{"compound": "ZrCu₇Al₅", "space_group": "Cm", "system": "neutral antisite zirconium on the aluminum sublattice (ZrAl) (next to 5 Al, 8 Cu and 1 Zr), 26-site supercell", "method": "r2SCAN", "electronic density of states near the Fermi level (within about 0.4 eV) [states/eV per atom]": 0.325}
{"compound": "MgHf3N4", "space_group": "Pm-3m", "system": "neutral N vacancy (next to 4 Hf and 2 Mg), 32-atom cell", "method": "r2SCAN", "electronic density of states near the Fermi level (within about 0.4 eV) [states/eV per atom]": 0.181}
{"compound": "Pd₈Si₂P", "space_group": "C2/m", "method": "HSE06", "electronic density of states near the Fermi level (within about 0.4 eV) [states/eV per atom]": 0.254}
{"compound": "Ru2Co7Cu7", "space_group": "P3m1", "method": "TASK", "electronic density of states near the Fermi level (within about 0.4 eV) [states/eV per atom]": 0.645, "spin polarization near EF [%]": -42.82, "maximum local spin moment [μB]": 1.987}
{"compound": "Ba₂InTe₄", "space_group": "P2₁/m", "method": "AM05", "electronic density of states near the Fermi level (within about 0.4 eV) [states/eV per atom]": 0.088}
{"compound": "La₂IrRh₃Ga₄", "space_group": "C222", "method": "HSE06", "electronic density of states near the Fermi level (within about 0.4 eV) [states/eV per atom]": 0.410}
{"compound": "TiCuAl₄", "space_group": "I4/mmm", "system": "zirconium-for-titanium substitution (ZrTi), 1/4 substitution", "method": "HSE06", "electronic density of states near the Fermi level (within about 0.4 eV) [states/eV per atom]": 0.594}
{"compound": "CaPd4Ga6", "space_group": "P-6m2", "system": "Al substituting for Ga (11-fold site), 5.56% Al", "method": "r2SCAN+D3(BJ)-ATM", "electronic density of states near the Fermi level (within about 0.4 eV) [states/eV per atom]": 0.332}
{"compound": "Y₄FeGe₈", "space_group": "Pmm2", "system": "gallium-for-germanium substitution (GaGe) (site 1 of 8), 1/16 substitution", "method": "v2-sregTM", "electronic density of states near the Fermi level (within about 0.4 eV) [states/eV per atom]": 0.512, "spin polarization near EF [%]": -18.46, "total magnetic moment per cell [μB]": 3.43, "maximum local spin moment [μB]": 1.628}
{"compound": "Mg₂CoAl₃", "space_group": "P6₃/mmc", "system": "neutral antisite magnesium on the cobalt sublattice (MgCo), 36-site supercell", "method": "HSE06", "electronic density of states near the Fermi level (within about 0.4 eV) [states/eV per atom]": 0.313}
{"compound": "SnAsTe3", "space_group": "P-1", "system": "I substituting for Te (4-fold site), 1 in 18", "method": "PBEsol", "electronic density of states near the Fermi level (within about 0.4 eV) [states/eV per atom]": 0.359}
{"compound": "Ti₄SnC₂Se", "space_group": "P-6m2", "system": "neutral antisite selenium on the titanium sublattice (SeTi) (site 1 of 2), 32-site supercell", "method": "HSE06", "electronic density of states near the Fermi level (within about 0.4 eV) [states/eV per atom]": 0.368}